DFT results

crystal, symmetry, system, method, result
PbTi4P6O24, R-3, p-type carriers, HSE06 + spin-orbit coupling, Seebeck coefficient at 900 K and a carrier concentration of 1e+18 cm⁻³ 791 μV K⁻¹; Seebeck coefficient at 900 K and a carrier concentration of 1e+19 cm⁻³ 593 μV K⁻¹; Seebeck coefficient at 900 K and a carrier concentration of 1e+20 cm⁻³ 395 μV K⁻¹; Seebeck coefficient at 900 K and a carrier concentration of 1e+21 cm⁻³ 204 μV K⁻¹
MnCrNbTa, P4mm, -, r2SCAN, magnon bandwidth 633 meV
BaSrRu2Si2, P4mm, -, r²SCAN+rVV10, DOS at EF 0.42 per eV per atom; unrenormalized Sommerfeld coefficient γ0 5.94 mJ/(mol K²)
Pd9Ni2Cr, P4/mmm, -, r²SCAN + spin-orbit coupling, chromium orbital moment m_orb for S ∥ c 0.018 Bohr magnetons; chromium orbital moment m_orb for S ∥ a 0.023 Bohr magnetons
IrNi5Co2, Immm, -, r²SCAN + spin-orbit coupling, MAE/V 4.84 MJ/m³; magnetic anisotropy energy (MAE) 0.39 meV per magnetic atom; magnetocrystalline anisotropy field μ₀H_A 12 T; hardness parameter κ 2.35; theoretical limit of the magnetic energy product (BH)_max 218 kJ/m³
In3AuCa, I4mm, -, r2SCAN, magnitude of the Au quadrupole coupling constant 204 MHz; Au NQR frequency ν_NQR (highest line) 102 MHz
Zn2Ir2RuMgY3, Amm2, -, r2SCAN, electric field gradient asymmetry η at the ruthenium nucleus 0.58
AlPt5Si, P4/mmm, -, r2SCAN, Si-site Vzz 0.64 ×10²¹ V/m²